crystal & space group & case & theory & result \\
\hline
orthorhombic Cr$_3$Mo$_5$N$_8$ & Pmm2, #25 & neutral Mo vacancy (V$_{Mo}$) (site 4 of 4), 32-atom cell & TM & electronic density of states near the Fermi level (within about 0.4 eV) 0.450 states/eV per atom; spin polarisation of the electronic states near the Fermi level 20.47 %; total magnetization of the cell 7.229 Bohr magnetons; largest atomic spin magnetic moment 2.085 Bohr magnetons \\
tetragonal Bi$_5$Ca$_2$In & I4/mmm, #139 & neutral Bi vacancy (V$_{Bi}$) (next to 8 Bi and 4 Ca), 32-atom cell & PBEsol & electronic density of states near the Fermi level (within about 0.4 eV) 0.498 states/eV per atom \\
ScAu & Pm-3m & Cd substituting for Sc, 1 in 16 & PBEsol & electronic density of states near the Fermi level (within about 0.4 eV) 0.759 states/eV per atom \\
TiGa2Al3 & P-4m2 & - & r²SCAN+D3(BJ)-ATM & electronic density of states near the Fermi level (within about 0.4 eV) 0.416 states/eV per atom \\
orthorhombic Al$_3$Hf$_2$Zr$_2$ & Cmmm, #65 & neutral Hf-on-Al antisite defect (Hf$_{Al}$) (site 1 of 2), 28-atom cell & r2SCAN & electronic density of states near the Fermi level (within about 0.4 eV) 0.665 states/eV per atom \\
tetragonal Au$_2$MnPd$_9$ & P4/mmm, #123 & - & PBEsol & electronic density of states near the Fermi level (within about 0.4 eV) 1.121 states/eV per atom; largest atomic spin magnetic moment 3.906 Bohr magnetons \\
trigonal Mo$_2$S$_8$WZr & P3m1, #156 & neutral S vacancy (V$_{S}$) (site 4 of 8), 36-atom cell & r²SCAN+SOC & electronic density of states near the Fermi level (within about 0.4 eV) 0.214 states/eV per atom \\
orthorhombic CGeY$_3$(100) slab & Cmcm, #63 & 7.4 Å film & LDA & electronic density of states near the Fermi level (within about 0.4 eV) 0.610 states/eV per atom \\